{"compound": "Si(110), with one H on each top Si atom", "system": "reaction Si-H* + SiHCl3 → Si-Cl* + SiH2Cl2, 1.25 nm² cell, gas at 10 Pa", "method": "transition-state theory on r2SCAN+rVV10", "remark": "this method missed its lab check on sticking probabilities", "Arrhenius activation energy of the reaction from the adsorbed state at 250 °C [eV]": 1.90, "log10 of the pre-exponential factor for the reaction from the adsorbed state in s⁻¹ at 250 °C": 11.9, "common logarithm of the forward reaction rate coefficient (per second, from the adsorbed state) at 250 °C": -6.4, "log10 of the backward rate constant (s⁻¹) at 250 °C": -6.5, "log10 of the reaction probability per impingement at T = 250 °C": -20.6}
{"compound": "F on O's site in amorphous In-Ga-Zn oxide (In:Ga:Zn = 10:1:1)", "system": "at an O site originally bonded to In at 2.07 Å, In at 2.10 Å, In at 2.16 Å", "method": "HISS", "remark": "a learned potential made the glass; not checked against measurements; one site in one model", "incorporation energy of ½F2 into the O vacancy (initial charge 0, final charge +1, Fermi energy at the CBM, negative if exothermic) [eV]": -4.98, "incorporation energy of ½F2 into the O vacancy (initial charge +2, final charge +1, Fermi energy at the CBM, negative if exothermic) [eV]": -4.91}
{"compound": "O_i in a-Ga-Zn-O (Ga:Zn = 1:5)", "system": "charge -2, as an oxide ion, with O bonded to Zn at 1.99 Å, Zn at 2.05 Å, Zn at 2.10 Å, Zn at 2.27 Å, Zn at 2.49 Å", "method": "r2SCAN meta-GGA", "remark": "a learned potential made the glass", "ω_max of the defect (harmonic, host fixed) [cm⁻¹]": 437, "atoms-in-molecules (AIM) charge on that oxygen atom [e]": -1.31}
{"compound": "Si dangling bond (backed by two Si and one O) with added F near the interface of HfO2/SiO2 on Si(001) (model 2)", "system": "0.6 Å above the lower Si(001)/SiO2 interface, in the Si, interface 4", "method": "r2SCAN meta-GGA", "remark": "one site in one model; shallow levels aren't counted; a lower structure may be missing", "stable charge q for E_V ≤ E_F ≤ E_C of Si [e]": 0.00}
{"compound": "gas-phase reaction [MgMe2]2 → 2 MgMe2", "method": "a collision-limit estimate on ωB97M-V//PBE0-D3(BJ)", "remark": "not checked against measurements", "log₁₀ of the upper-bound high-pressure-limit rate coefficient in s⁻¹ at 200 °C": 5.5, "log₁₀ of the upper-bound high-pressure-limit rate coefficient in s⁻¹ at 300 °C": 7.4, "log₁₀ of the upper-bound high-pressure-limit rate coefficient in s⁻¹ at 400 °C": 8.7}
{"compound": "amorphous SiO2 surface bearing 4.1 OH groups per nm²", "system": "CF3C2H4SH adsorbed, 1.45 nm² surface unit cell", "method": "transition-state theory on optB88-vdW//r2SCAN+rVV10", "remark": "not checked against measurements; one patch of a glass that a learned potential made; the slab has a lower form", "Arrhenius parameter E_a of molecular desorption at 250 °C [eV]": 0.84, "log10(k_des/s⁻¹) for molecular desorption at 150 °C": 7.3, "log10(k_des/s⁻¹) for molecular desorption at 250 °C": 9.2, "log10(k_des/s⁻¹) for molecular desorption at 350 °C": 10.5, "log10(k_des/s⁻¹) for molecular desorption at 450 °C": 11.4}
{"compound": "beta-Si3N4", "space_group": "P63/m", "system": "Sn on Si's site, net spin 0 μB at charge 0 and 1 μB at charge -1", "method": "DD-r2SCAN", "remark": "one charge is never the lowest (negative U); such barriers missed their lab check, and real ones can be far lower", "classical thermal barrier for electron capture from the 1D configuration-coordinate model, starting charge state 0 [eV]": 0.00, "nonradiative electron capture barrier in the Marcus approximation, charge state 0 before capture [eV]": 0.02}
{"compound": "amorphous phase of In-Ga-Zn-O with 2:1:3 cation stoichiometry", "system": "O atom (bonded to 2 In and 2 Ga; 2.54 Å from the defect) at interstitial H (charge -1; as a hydroxyl; nearest metals Zn at 2.4 Å, Ga at 2.5 Å, In at 2.7 Å, In at 2.7 Å and In at 2.7 Å)", "method": "r2SCAN meta-GGA", "remark": "not checked against measurements; a learned potential made the glass; metals trap two of the electrons, and in HSE06 such forms are almost never as stable as charge +1; includes a lasting rearrangement of the glass; without the cell's charged background, about 0.2 eV higher per unit of positive charge; with the core hole its sign may differ", "initial-state O 1s binding energy relative to the average for oxygen in the defect-free film [eV]": -0.15, "initial-state O 1s core-level binding energy shift relative to the same atom in the defect-free structure [eV]": 0.07}
{"compound": "alpha-aluminum oxide", "system": "In-on-Al substitution, charge +1, spin 1/2, about C1 symmetry, nucleus: Al with 6 O at 1.85 to 1.97 Å, 3.23 Å from the atom with the most spin", "method": "PBEsol on HSE06 geometries", "e²qQ/h of ²⁷Al [MHz]": -2.02, "integrated spin magnetization in the atom's Voronoi volume [electrons]": -0.001}
{"compound": "brookite TiO2 with 1 Ba for Ti and 1 O vacancy in 16 formula units", "system": "lowest arrangement found, stress-free, space group P1", "method": "r2SCAN+rVV10", "remark": "not checked against measurements; the brookite cell is partly reconstructed; the brookite cell's phonons weren't tested", "mean distance between titanium and its coordinating neighbours [Å]": 1.931, "ECN of Ti": 5.4, "mean distance between barium and its coordinating neighbours [Å]": 2.622, "ECN of Ba": 6.8}
{"compound": "CH3Cl* on γ-TiAl(110) with Al termination", "method": "rev-vdW-DF2", "shortest interfacial Cl–Al bond, adsorbate Cl to surface Al [Å]": 2.79, "d_C–H of the adsorbed species [Å]": 1.09, "d_C–Cl of the adsorbed species [Å]": 1.81}
{"compound": "aqueous cleavage of the Al-F bond of [AlF(H2O)4-F]⁺ by F⁻", "system": "3 additional explicit water molecules, 1 M etchant, pathway in which the metal first binds the incoming group", "method": "DLPNO-CCSD(T)/CBS//B3LYP-D4 plus ωB97M-V/SMD solvation", "remark": "this method missed its lab check", "Gibbs free energy of association of the separated reactants into the reactant complex at 25 °C [kJ mol⁻¹]": -6.9, "first transition-state free energy referenced to the reactants at infinite separation (aluminum–fluorine bond formation, 25 °C) [kJ mol⁻¹]": 30.9, "free energy at 25 °C of the intermediate with the bond unbroken and a new non-aqua ligand on the metal centre, relative to the isolated reactants [kJ mol⁻¹]": -37.7, "G(TS2) − G(separated reactants) for the Al–F bond-breaking step at 25 °C [kJ mol⁻¹]": 30.5, "G_rel of the product complex (25 °C, reference: infinitely separated reactants) [kJ mol⁻¹]": -8.6}
{"compound": "Al(CH3)2Cl* + IrF6* → Al(CH3)2ClF* + IrF5* on IrAl(110) (Al/Ir termination)", "method": "harmonic transition-state theory on RPBE//rev-vdW-DF2", "remark": "further bonds break past the saddle", "log10 of the site-normalized backward rate constant in s⁻¹ at unit coverages, 300 °C": -10.5}
{"compound": "the reaction Ru(tmm)(CO)3(g) + 5/2 HCHO(g) → Ru(s) + 2 C2H4(g) + 11/2 CO(g) + 3/2 H2(g)", "system": "tmm: trimethylenemethane", "method": "ωB97M(2) with measured sublimation enthalpies", "remark": "the same calculation in ωB97M-V missed its lab check", "ΔH_r at 298 K [eV]": 2.12}
{"compound": "Al self-interstitial diffusing along a grain boundary in CsCl-type RuAl (Σ5 symmetric tilt, (210) plane, [001] axis)", "method": "DFT (PBEsol)", "remark": "not checked against measurements; the defect's lowest form includes an antisite, and might come apart; a path might leave an antisite behind", "migration barrier along the easiest direction, referenced to bulk [eV]": 1.00, "migration barrier in the easiest direction minus the bulk's, plus the segregation energy [eV]": -2.79}
{"compound": "electron-induced dipolar dissociation of gaseous GeHF2Cl into H⁻ and GeF2Cl⁺", "method": "r2SCAN-D4//ωB97X-D3(BJ)", "remark": "not checked against measurements", "thermochemical threshold at 0 K [eV]": 12.18}
{"compound": "gaseous SnF(OH)2", "system": "name: fluorodihydroxotin", "method": "ωB97X-D3(BJ)", "net atomic charge of tin in the Hirshfeld scheme [e]": 0.68, "net atomic charge of fluorine in the Hirshfeld scheme [e]": -0.31, "Hirshfeld partial charge of each hydroxide ligand [e]": -0.18, "Hirshfeld N_α − N_β for the Sn atom": 0.61, "Hirshfeld N_α − N_β for the F atom": 0.08, "ρ_spin per OH ligand (Hirshfeld)": 0.16}
{"compound": "GaN", "space_group": "P63mc", "system": "ordered alloy with In on 1 of 4 Ga sites, wurtzite structure, neutral Ga3InN4 cell of symmetry P3m1, In fills whole (0001) planes, in tension along [0001], other stresses relaxed", "method": "r2SCAN meta-GGA", "shortest In–N bond length at peak stress among bonds present in the unstrained crystal [Å]": 2.12, "maximum In–N bond length at peak stress (bonds as defined in the unstrained crystal) [Å]": 2.56, "shortest Ga–N bond length at peak stress among bonds present in the unstrained crystal [Å]": 1.98, "maximum Ga–N bond length at peak stress (bonds as defined in the unstrained crystal) [Å]": 2.21}
{"compound": "low-density amorphous structure of InGaZnO4 at 5.53 grams per cubic centimetre", "system": "O atom (bonded to 1 In, 1 Ga and 2 Zn; 3.38 Å from the defect) at interstitial H (charge -1; as H on metal; nearest metals Zn at 1.6 Å, In at 2.0 Å, Zn at 3.2 Å, Zn at 3.3 Å and In at 3.7 Å)", "method": "r2SCAN meta-GGA", "remark": "not checked against measurements; a learned potential made the glass; usually not the lowest form at this charge; without the cell's charged background, about 0.2 eV higher per unit of positive charge; with the core hole its sign may differ", "initial-state O 1s binding energy relative to the average for oxygen in the defect-free film [eV]": 0.03, "initial-state O 1s core-level binding energy shift relative to the same atom in the defect-free structure [eV]": 0.03}
{"compound": "wz-Ga0.75Sc0.25N with a cation-site In concentration of 16.7%", "system": "zero pressure, one Ga28Sc12In8N48 SQS", "method": "r2SCAN+rVV10", "volume per cation [Å^3]": 25.29, "axial ratio c/a": 1.591, "internal parameter u averaged over the cell": 0.3832}
{"compound": "amorphous Ga-Zn mixed oxide with a molar Ga-to-Zn ratio of 5:1", "system": "Ga atom (bonded to 4 O at 1.83 to 1.88 Å), defect-free, melt-quenched sample 2", "method": "LAK on r2SCAN geometries", "remark": "such values missed their lab check; a learned potential made the glass", "⁷¹Ga NMR quadrupolar coupling parameter C_Q [MHz]": 19.9}
{"compound": "wurtzite aluminum nitride", "system": "complex formed by interstitial H and a N interstitial, lowest-energy structure taken separately for each charge", "method": "DD-r2SCAN", "remark": "not checked against measurements", "V_rel (q = +1, E_F = VBM) [Å^3]": 12.8, "Ω_rel for q = +1 with E_F at the conduction-band minimum [Å^3]": 19.8, "dE_f/dε_∥ ((001) biaxial strain, tension positive, charge state +1, E_F = E_VBM) [meV/%]": -174, "strain derivative of the defect formation energy for uniaxial stress along [100] (tensile strain positive), charge state +1, E_F at the VBM, minimum over defect orientations [meV/%]": -99, "maximum strain derivative of the defect formation energy over orientations, uniaxial tension along [100], charge state +1, Fermi level at the VBM [meV/%]": -3}
{"compound": "dissociative electron capture by gaseous WClBr3 to give WBr3 + Cl⁻", "method": "r2SCAN-D4//ωB97X-D3(BJ)", "remark": "not checked against measurements", "thermochemical threshold at 0 K [eV]": 0.51}
{"compound": "wz-AlN with a cation-site Sc concentration of 8.33%", "system": "(0001) epitaxial film, -2% biaxial strain, alloy modeled by one Al44Sc4N48 SQS", "method": "DFT-LDA", "remark": "not checked against measurements", "static dielectric constant in the c-plane, strain-clamped": 8.27, "static dielectric constant along c at fixed strain": 9.83}
{"compound": "phosphosilicate glass (P/Si molar ratio 0.125, simulated as Si32P4O74)", "system": "reaction P=O + H2O → P(OH)-OH of one molecule with one P=O bond, at one 1.45 Å bond picked as typical, with the attacked P bonded to O at 1.45, O at 1.57, O at 1.57 and O at 1.58 Å, and the double bond's O to 1 P, with the molecule beside it, before it reacts", "method": "r2SCAN+rVV10", "remark": "the glass is a bond-switching model", "net charge on the attacked P by Bader partitioning [e]": 3.77, "q_Bader(double-bond O) [e]": -1.48, "QTAIM charge of the molecule's O atom [e]": -1.28, "Bader charge on the transferred H atom [e]": 0.64}
{"compound": "CH3O adsorbed on Ni(111)", "system": "0.85 nm² surface supercell", "method": "rev-vdW-DF2", "remark": "not checked against measurements", "integral formation energy per adsorbate at 1.2 nm⁻² coverage, vs. CH4(g), H2O(g) and H2(g) [eV]": 0.54, "integral formation energy per adsorbate at 2.4 nm⁻² coverage, vs. CH4(g), H2O(g) and H2(g) [eV]": 0.58, "integral formation energy per adsorbate at 4.7 nm⁻² coverage, vs. CH4(g), H2O(g) and H2(g) [eV]": 0.64, "integral formation energy per adsorbate at 5.9 nm⁻² coverage, vs. CH4(g), H2O(g) and H2(g) [eV]": 0.76, "integral formation energy per adsorbate at 7.1 nm⁻² coverage, vs. CH4(g), H2O(g) and H2(g) [eV]": 0.85, "integral formation energy per adsorbate at 8.3 nm⁻² coverage, vs. CH4(g), H2O(g) and H2(g) [eV]": 0.90}
{"compound": "amorphous Ga-Zn mixed oxide with a molar Ga-to-Zn ratio of 1:1", "system": "Zn atom (neighbours O at 1.91, 2.00, 2.05 and 2.16 Å; H at 1.76 Å; nearest metal Zn at 2.88 Å; 1.76 Å from the defect) at interstitial H (charge 0; as H on metal; nearest metals Zn at 1.8 Å, Zn at 1.9 Å, Ga at 2.5 Å, Ga at 3.2 Å and Zn at 3.5 Å)", "method": "HSE06 on r2SCAN geometries", "remark": "a learned potential made the glass; the structure isn't a minimum in HSE06; the isotropic part lacks core polarization; this form is never the stable one in HSE06", "⁶⁷Zn isotropic hyperfine parameter A_iso [MHz]": -37.4, "smallest-magnitude principal component of the zinc-67 hyperfine interaction [MHz]": -22.7, "principal ⁶⁷Zn HFCC (middle in magnitude) [MHz]": -37.7, "⁶⁷Zn hyperfine coupling A_zz (largest-magnitude principal value) [MHz]": -52.0}
{"compound": "clean W(110)", "system": "reaction ZrCl4 → ZrCl3* + Cl* at a full inhibitor layer of aniline (bound by aniline → C6H6N* + ½ H2; 2.0 per nm²), less one molecule per cell,, 1.48 nm² surface unit cell", "method": "r2SCAN+rVV10", "Bader charge on the reacting Zr atom in the transition state [e]": 1.75, "Bader charge on the reacting Cl atom in the transition state [e]": -0.67}
{"compound": "V_O near the SiO2/Si0.75Ge0.25(001) interface, Si0.75Ge0.25 strained to Si", "system": "0.9 Å into the Si0.75Ge0.25 from interface 1, total charge 0, reaction: Si-Si + HF → Si-F + H-Si", "method": "r2SCAN+rVV10 + transition-state theory with a kT/h prefactor", "remark": "one path at one site in one model; the reactants have a lower arrangement; not checked against measurements", "log10 k_f (k_f in s⁻¹, ZPE-corrected) at 125 °C": 4.3, "log10 k_f (k_f in s⁻¹, ZPE-corrected) at 400 °C": 8.1}
{"compound": "Li2Sr3", "space_group": "P42/mnm", "system": "r2SCAN structure", "method": "r2SCAN+SOC", "remark": "the structure isn't fully relaxed", "ballistic-limit conductance per cross-sectional area, current crossing the (001) plane [×10¹⁵ S/m²]": 0.223, "ballistic-limit conductance per cross-sectional area, current crossing the (100) plane [×10¹⁵ S/m²]": 0.221, "ballistic-limit conductance per cross-sectional area, current crossing the (110) plane [×10¹⁵ S/m²]": 0.205, "ballistic-limit conductance per cross-sectional area, current crossing the (101) plane [×10¹⁵ S/m²]": 0.234, "ballistic-limit conductance per cross-sectional area, current crossing the (111) plane [×10¹⁵ S/m²]": 0.227}
{"compound": "nickel monoaluminide (NiAl)", "space_group": "Pm-3m", "system": "C_Ni–C_Ni pair (both C atoms off-center), CsCl type structure, 108-site supercell, 3.43 Å apart, on lattice sites 2.86 Å apart, sharing no host neighbours, each C beside 1 Ni and 4 Al", "method": "r2SCAN meta-GGA", "relaxation volume change ΔV_rel on pairing [Å^3]": -1.2, "maximum host-atom displacement [Å]": 0.22, "q_Bader(C) [e]": -2.46, "minimum C-Ni distance [Å]": 1.97, "displacement of C from the ideal lattice site [Å]": 1.11}
{"compound": "pentatitanium trisilicide (Ti5Si3)", "space_group": "P6_3/mcm", "system": "Co-on-Si substitution, chemical potentials bounded by the elemental phases or spontaneous vacancy formation, competing compounds not considered", "method": "optB86b-vdW on r2SCAN geometries", "remark": "not checked against measurements", "Co impurity formation energy in the Ti-rich limit, referenced to bulk Co [eV]": -0.21, "Co impurity formation energy in the Si-rich limit, referenced to bulk Co [eV]": 1.86}